{"compound": "C15H15N3S", "space_group": "P-1, no. 2", "method": "r2SCAN+rVV10 shifted to the HSE06 gap", "refractive index at 589 nm (at 51° from c)": 1.66, "refractive index at 589 nm (at 46° from a)": 1.99, "refractive index at 589 nm (at 36° from b)": 2.27}